{"compound": "CaAu5Zn", "space_group": "I-4m2", "system": "on the lattice of SrAu5Zn", "method": "HSE12s+SOC", "calculated band gap [eV]": 0.0}
{"compound": "monoclinic AuAlSe₂O₈", "space_group": "C2/m", "method": "HSE06 hybrid DFT", "calculated band gap [eV]": 3.2}
{"compound": "monoclinic Ca₂Ti₂SnO₈", "space_group": "C2/m", "method": "GW (G₀W₀@PBEsol)", "calculated band gap [eV]": 5.3}
{"compound": "SrAg2PbS4", "space_group": "I-42m", "method": "WC", "calculated band gap [eV]": 0.0}